Computed values

According to r2SCAN-L, the Ti-Sn compound Ti₇Sn₄ (R-3m) has a theoretical band gap of 0.00 eV.
According to HISS, MgTi₃O₆ (magnesium titanium oxide) (R-3) has a theoretical band gap of 1.24 eV.
At the hybrid DFT (HSE06) level, Rb2Pt4Se3S3 (P1) shows a theoretical band gap of 1.86 eV.
According to r2SCAN+rVV10, GeTiSe₃ (R-3) has a theoretical band gap of 0.00 eV.